Ga2TeSe in P3m1, neutral Te vacancy (site 2 of 2), 32-atom cell, from the pure elements / DFT (LDA) (remark: doubtful: it includes the strain energy of another functional's geometry) / formation enthalpy 2.50 eV
cubic NiSbS in P2_13, (001) surface, 11.9 Å thin film / DFT-PBE / density of states within about 0.2 eV of the Fermi energy 0.477 states/eV per atom
rhombohedral Ni2Fe3 in R-3m, (0001) surface, 12.3 Å thin film / DFT-PBE / γ_surf 2.23 J/m2
tetragonal HfTiCN in P4/mmm, (110) surface, 4.4 Å thin film / WC (remark: doubtful: it includes the strain energy of another functional's geometry) / γ_surf 1.86 J/m2
orthorhombic SiO2 in Pna2_1, V_O^0 center (site 1 of 2), O-rich environment, 24 atoms per supercell / DFT-PBE / formation enthalpy 5.01 eV
cubic CoMoTa2 in Fm-3m, (110) surface, 4.4 Å thin film / DFT-PBEsol / γ_surf 2.67 J/m2
O3-type NaCrS2 in R-3m, (11-20) surface, 3.5 Å film / DFT-PBEsol / E_vac − EF 3.85 eV
monoclinic ordered Ge0.5Si0.5O2 in P2_1/c, (001) surface, 9.3 Å thin film / PBE0@PBE / calculated smallest direct gap 5.270 eV
hexagonal VRbCl3 in P6_3/mmc, S_Cl center, 16.7% S doping / DFT-PBE / calculated energy separation between the highest filled and lowest empty states 0.000 eV
monoclinic PtIrSi2 in P2_1/m / MACE-MPA-0 (machine-learned potential) (remark: without LO-TO splitting) / highest-frequency Γ mode without LO–TO splitting 409 cm^-1
Pt8GeSi3 in P2/m / DFT-PBE / density of states within about 0.4 eV of the Fermi energy 0.270 states/eV per atom
Bi2Sb4Se2Te7 in P1 / revTPSS / calculated widest DOS gap near the Fermi level EF 0.272 eV / calculated energy separation between the highest filled and lowest empty states 0.272 eV
rhombohedral NbZrC2 in R-3m, V_Nb^0 center, 28-atom host supercell / DFT-PBEsol / average outward relaxation of the first-neighbor shell around the defect 0.099 angstrom / maximum host-atom displacement 0.110 angstrom
Hf5ZrC6 in C2/m, neutral Hf vacancy (site 1 of 3), 24-atom cell / LAK / density of states within about 0.4 eV of the Fermi energy 0.311 states/eV per atom
CuS2 in Pa-3, (001) surface, 11.4 Å film / DFT-PBEsol / γ_surf 0.29 J/m2
rhombohedral Si3C2 in R-3m, N_C center (site 2 of 2), site fraction 1/16 / SCAN / density of states within about 0.4 eV of the Fermi energy 0.159 states/eV per atom
orthorhombic HgMg2 in Pnma / DFT (LDA) / density of states within about 0.4 eV of the Fermi energy 0.317 states/eV per atom
zinc-blende GaP in F-43m, (110) surface, 13.6 Å film / revPBE / γ_surf 0.65 J/m2; vs observed: surface energy = 1.9 J/m² (zinc-blende, (110) face)
hexagonal Cu2Th in P6/mmm / PET-MAD-S 1.6 (machine-learned potential) / formation energy per atom -0.17 eV atom⁻¹
L11 CuPt, (10-10) surface, 4.7 Å thin film / DFT (LDA) / density of states within about 0.2 eV of the Fermi energy 0.861 states/eV per atom
PdNiSi2 in Pmn21, (010) surface, 10.7 Å film / DFT-r2SCAN / γ_surf 1.78 J/m2
tetragonal NbHfC2 in P4/mmm, (110) surface, 6.9 Å thin film / DFT (LDA) / E_vac − EF 3.70 eV
monoclinic Zn2YLaCs2Te6 in C2/m / PET-MAD-S 1.6 (machine-learned potential) / G_VRH 11.16 GPa / VRH-averaged elastic modulus E 27.91 GPa / highest Γ-point phonon frequency of the simulation cell 191.4 cm^-1 / CsLaZnTe3–CsYZnTe3 mixing energy (Cmcm endmembers as reference) 2.030 meV atom⁻¹ / νH 0.250 / vL (polycrystal) 2.572 km/s
monoclinic ordered PtS0.5SeTe0.5 in Pm, V_Se^0 center (site 1 of 2), 24 atoms per supercell, pure elements as reference / rev-vdW-DF2 (remark: doubtful: it includes the strain energy of another functional's geometry) / formation enthalpy 1.90 eV